compound	case	method	remark	result
InGaZnO4 with an amorphous structure	O atom (bonded to 1 In, 1 Ga and 2 Zn; 2.49 Å from the defect) at interstitial H (charge +1; as a hydroxyl; nearest metals Ga at 2.4 Å, Zn at 2.5 Å, Zn at 2.7 Å, Zn at 2.8 Å and Ga at 3.0 Å)	r2SCAN	not checked against measurements; a learned potential made the glass; without the cell's charged background, about 0.2 eV higher per unit of positive charge; with the core hole its sign may differ	initial-state O 1s binding-energy shift (relative to its element's mean in the defect-free film) -0.07 eV; initial-state O 1s binding-energy shift (relative to the same atom without the defect) 0.06 eV
a-In–Ga–Zn–O with cation ratio In:Ga:Zn = 1:1:2	O atom (bonded to 1 Ga and 3 Zn; 3.74 Å from the defect) at an O vacancy holding one H (charge +1; as H on metal; the missing O was bonded to 1 In, 1 Ga and 2 Zn; nearest metals Zn at 1.6 Å, In at 2.0 Å, Ga at 2.5 Å, Zn at 3.1 Å and Zn at 3.3 Å)	r2SCAN	not checked against measurements; a learned potential made the glass; includes a lasting rearrangement of the glass; without the cell's charged background, about 0.2 eV higher per unit of positive charge; with the core hole its sign may differ	initial-state O 1s binding-energy shift (relative to its element's mean in the defect-free film) 0.37 eV; initial-state O 1s binding-energy shift (relative to the same atom without the defect) 0.37 eV
a-InZnO (In:Zn = 1:3)	O atom (bonded to 4 Zn; 3.67 Å from the defect) at interstitial H (charge -1; as a hydroxyl; nearest metals Zn at 2.4 Å, In at 2.5 Å, Zn at 2.6 Å, In at 2.6 Å and Zn at 2.8 Å)	r2SCAN	not checked against measurements; a learned potential made the glass; metals trap two of the electrons, and in HSE06 such forms are almost never as stable as charge +1; includes a lasting rearrangement of the glass; without the cell's charged background, about 0.2 eV higher per unit of positive charge; with the core hole its sign may differ	initial-state O 1s binding-energy shift (relative to its element's mean in the defect-free film) -0.02 eV; initial-state O 1s binding-energy shift (relative to the same atom without the defect) -0.21 eV
a-In–Ga–Zn–O with cation ratio In:Ga:Zn = 4:2:3	O atom (bonded to 2 In, 1 Ga and 1 Zn; 2.79 Å from the defect) at an O vacancy holding two H (charge +2; as one H on metal and a hydroxyl; the missing O was bonded to 4 In; nearest metals In at 2.1 Å, In at 2.3 Å, In at 2.6 Å, In at 2.6 Å and In at 3.3 Å)	r2SCAN	not checked against measurements; a learned potential made the glass; without the cell's charged background, about 0.2 eV higher per unit of positive charge; with the core hole its sign may differ	initial-state O 1s binding-energy shift (relative to its element's mean in the defect-free film) 0.14 eV; initial-state O 1s binding-energy shift (relative to the same atom without the defect) 0.27 eV
amorphous Ga-Zn oxide (Ga:Zn = 2:1)	O atom (bonded to 3 Ga; 3.01 Å from the defect) at interstitial H (charge +1; as a hydroxyl; nearest metals Zn at 2.3 Å, Ga at 2.4 Å, Zn at 2.6 Å, Zn at 2.8 Å and Ga at 3.1 Å)	r2SCAN	not checked against measurements; a learned potential made the glass; without the cell's charged background, about 0.2 eV higher per unit of positive charge; with the core hole its sign may differ	initial-state O 1s binding-energy shift (relative to its element's mean in the defect-free film) 0.39 eV; initial-state O 1s binding-energy shift (relative to the same atom without the defect) 0.08 eV
a-InGaO (In:Ga = 1:2)	O atom (bonded to 3 Ga; 3.68 Å from the defect) at interstitial H (charge +1; as a hydroxyl; nearest metals Ga at 2.4 Å, Ga at 2.5 Å, In at 2.6 Å, In at 2.9 Å and In at 3.1 Å)	r2SCAN	not checked against measurements; a learned potential made the glass; without the cell's charged background, about 0.2 eV higher per unit of positive charge; with the core hole its sign may differ	initial-state O 1s binding-energy shift (relative to its element's mean in the defect-free film) -0.33 eV; initial-state O 1s binding-energy shift (relative to the same atom without the defect) 0.14 eV
In2O3 with an amorphous structure	O atom (bonded to 4 In; 2.75 Å from the defect) at an O vacancy (charge +2; the missing O was bonded to 4 In; nearest metals In at 2.5 Å, In at 2.6 Å, In at 2.6 Å, In at 2.8 Å and In at 3.3 Å)	r2SCAN	not checked against measurements; a learned potential made the glass; without the cell's charged background, about 0.2 eV higher per unit of positive charge; with the core hole its sign may differ	initial-state O 1s binding-energy shift (relative to its element's mean in the defect-free film) 0.42 eV; initial-state O 1s binding-energy shift (relative to the same atom without the defect) 0.18 eV
a-InGaO (In:Ga = 3:1)	O atom (neighbours Ga at 1.82 Å (which has 4 O), Ga at 1.91 Å (5 O), In at 2.15 Å (6 O)), non-defective cell, melt-quench realization 4	r2SCAN	not checked against measurements; a learned potential made the glass	initial-state O 1s binding-energy shift (relative to its element's mean in the defect-free film) -0.52 eV
amorphous Ga-Zn oxide (Ga:Zn = 5:1)	O atom (bonded to 3 Ga; 3.08 Å from the defect) at an O vacancy holding one H (charge +1; as H on metal; the missing O was bonded to 3 Ga; nearest metals Ga at 1.8 Å, Ga at 2.0 Å, Ga at 2.0 Å, Zn at 3.2 Å and Ga at 3.4 Å)	r2SCAN	not checked against measurements; a learned potential made the glass; includes a lasting rearrangement of the glass; without the cell's charged background, about 0.2 eV higher per unit of positive charge; with the core hole its sign may differ	initial-state O 1s binding-energy shift (relative to its element's mean in the defect-free film) -0.32 eV; initial-state O 1s binding-energy shift (relative to the same atom without the defect) 0.15 eV
Ga2O3 with an amorphous structure	O atom (neighbours Ga at 1.86 Å (which has 5 O), Ga at 1.89 Å (4 O), Ga at 1.91 Å (5 O); 2.31 Å from the defect) at an O vacancy (charge +2; the missing O was bonded to 4 Ga; nearest metals Ga at 1.9 Å, Ga at 2.1 Å, Ga at 2.4 Å, Ga at 2.6 Å and Ga at 3.1 Å)	r2SCAN	not checked against measurements; a learned potential made the glass; without the cell's charged background, about 0.2 eV higher per unit of positive charge; with the core hole its sign may differ	initial-state O 1s binding-energy shift (relative to its element's mean in the defect-free film) 0.38 eV; initial-state O 1s binding-energy shift (relative to the same atom without the defect) 0.78 eV
a-In–Ga–Zn–O with cation ratio In:Ga:Zn = 1:3:2	O atom (bonded to 2 In and 1 Zn; 3.63 Å from the defect) at an O vacancy (charge +2; the missing O was bonded to 1 In, 1 Ga and 1 Zn; nearest metals Zn at 2.4 Å, In at 2.9 Å, Ga at 3.2 Å, Ga at 3.3 Å and Ga at 3.4 Å)	r2SCAN	not checked against measurements; a learned potential made the glass; without the cell's charged background, about 0.2 eV higher per unit of positive charge; with the core hole its sign may differ	initial-state O 1s binding-energy shift (relative to its element's mean in the defect-free film) -0.57 eV; initial-state O 1s binding-energy shift (relative to the same atom without the defect) 0.14 eV
a-In–Ga–Zn–O with cation ratio In:Ga:Zn = 4:1:1	O atom (bonded to 3 In and 1 Zn; 2.96 Å from the defect) at an O vacancy holding two H (charge 0; as two H on metals; the missing O was bonded to 2 In, 1 Ga and 1 Zn; nearest metals Ga at 2.0 Å, In at 2.4 Å, Zn at 2.4 Å, In at 2.5 Å and In at 3.2 Å)	r2SCAN	not checked against measurements; a learned potential made the glass; with the core hole its sign may differ	initial-state O 1s binding-energy shift (relative to its element's mean in the defect-free film) 0.03 eV; initial-state O 1s binding-energy shift (relative to the same atom without the defect) 0.08 eV
amorphous In-Ga oxide (In:Ga = 1:5)	O atom (bonded to 3 Ga; 3.97 Å from the defect) at interstitial H (charge +1; as a hydroxyl; nearest metals Ga at 2.5 Å, Ga at 2.5 Å, Ga at 2.7 Å, Ga at 2.8 Å and Ga at 3.1 Å)	r2SCAN	not checked against measurements; a learned potential made the glass; without the cell's charged background, about 0.2 eV higher per unit of positive charge; with the core hole its sign may differ	initial-state O 1s binding-energy shift (relative to its element's mean in the defect-free film) 0.53 eV; initial-state O 1s binding-energy shift (relative to the same atom without the defect) 0.34 eV
a-In–Ga–Zn–O with cation ratio In:Ga:Zn = 1:4:1	O atom (bonded to 2 Ga and 1 Zn; 3.31 Å from the defect) at an O vacancy holding two H (charge +2; as one H on metal and a hydroxyl; the missing O was bonded to 3 Ga; nearest metals Ga at 1.8 Å, Ga at 2.4 Å, Ga at 2.8 Å, Ga at 2.9 Å and Ga at 3.1 Å)	r2SCAN	not checked against measurements; a learned potential made the glass; without the cell's charged background, about 0.2 eV higher per unit of positive charge; with the core hole its sign may differ	initial-state O 1s binding-energy shift (relative to its element's mean in the defect-free film) -0.36 eV; initial-state O 1s binding-energy shift (relative to the same atom without the defect) 0.00 eV
a-In–Ga–Zn–O with cation ratio In:Ga:Zn = 10:1:1	O atom (bonded to 3 In; 3.98 Å from the defect) at an O vacancy holding one H (charge -1; as H on metal; the missing O was bonded to 3 In; nearest metals In at 2.1 Å, In at 2.2 Å, In at 2.3 Å, In at 2.6 Å and In at 3.6 Å)	r2SCAN	not checked against measurements; a learned potential made the glass; it may ionize in a larger cell; metals trap two of the electrons, and in HSE06 such forms are almost never as stable as charge +1; without the cell's charged background, about 0.2 eV higher per unit of positive charge; with the core hole its sign may differ	initial-state O 1s binding-energy shift (relative to its element's mean in the defect-free film) -0.66 eV; initial-state O 1s binding-energy shift (relative to the same atom without the defect) -0.65 eV
a-In–Ga–Zn–O with cation ratio In:Ga:Zn = 3:1:2	O atom (bonded to 1 In, 1 Ga and 2 Zn; 2.72 Å from the defect) at an O vacancy holding one H (charge +1; as H on metal; the missing O was bonded to 2 In, 1 Ga and 1 Zn; nearest metals Zn at 2.0 Å, In at 2.1 Å, Ga at 2.3 Å, In at 2.5 Å and Zn at 3.2 Å)	r2SCAN	not checked against measurements; a learned potential made the glass; without the cell's charged background, about 0.2 eV higher per unit of positive charge; with the core hole its sign may differ	initial-state O 1s binding-energy shift (relative to its element's mean in the defect-free film) 0.27 eV; initial-state O 1s binding-energy shift (relative to the same atom without the defect) 0.04 eV
a-In–Ga–Zn–O with cation ratio In:Ga:Zn = 5:1:6	O atom (bonded to 2 In and 1 Ga; 1.63 Å from the defect) at an O vacancy holding two H (charge +2; as one H on metal and a hydroxyl; the missing O was bonded to 3 In; nearest metals In at 2.0 Å, In at 2.3 Å, In at 2.6 Å, In at 2.9 Å and In at 3.3 Å)	r2SCAN	not checked against measurements; a learned potential made the glass; without the cell's charged background, about 0.2 eV higher per unit of positive charge; with the core hole its sign may differ	initial-state O 1s binding-energy shift (relative to its element's mean in the defect-free film) 0.55 eV; initial-state O 1s binding-energy shift (relative to the same atom without the defect) 0.81 eV
amorphous In-Ga-Zn oxide (In:Ga:Zn = 1:1:4)	O atom (bonded to 1 Ga and 3 Zn; 3.42 Å from the defect) at interstitial H (charge +1; as a hydroxyl; nearest metals Zn at 2.3 Å, Zn at 2.5 Å, Zn at 2.5 Å, In at 2.6 Å and Ga at 2.7 Å)	r2SCAN	not checked against measurements; a learned potential made the glass; without the cell's charged background, about 0.2 eV higher per unit of positive charge; with the core hole its sign may differ	initial-state O 1s binding-energy shift (relative to its element's mean in the defect-free film) 0.69 eV; initial-state O 1s binding-energy shift (relative to the same atom without the defect) -0.03 eV
a-In–Ga–Zn–O with cation ratio In:Ga:Zn = 2:2:1	O atom (bonded to 2 In and 1 Ga; 2.56 Å from the defect) at interstitial H (charge -1; as H on metal; nearest metals In at 1.8 Å, Ga at 1.9 Å, Zn at 3.3 Å, In at 3.4 Å and In at 3.4 Å)	r2SCAN	not checked against measurements; a learned potential made the glass; usually not the lowest form at this charge; includes a lasting rearrangement of the glass; without the cell's charged background, about 0.2 eV higher per unit of positive charge; with the core hole its sign may differ	initial-state O 1s binding-energy shift (relative to its element's mean in the defect-free film) -0.33 eV; initial-state O 1s binding-energy shift (relative to the same atom without the defect) -0.18 eV
a-In–Ga–Zn–O with cation ratio In:Ga:Zn = 3:1:1	O atom (bonded to 3 In and 1 Ga; to 3 In without the defect; 3.72 Å from the defect) at an O vacancy (charge +2; the missing O was bonded to 1 In and 2 Ga; nearest metals Ga at 2.0 Å, In at 2.1 Å, Ga at 2.3 Å, Zn at 2.7 Å and In at 3.4 Å)	r2SCAN	not checked against measurements; a learned potential made the glass; without the cell's charged background, about 0.2 eV higher per unit of positive charge; with the core hole its sign may differ	initial-state O 1s binding-energy shift (relative to its element's mean in the defect-free film) 0.35 eV; initial-state O 1s binding-energy shift (relative to the same atom without the defect) 0.28 eV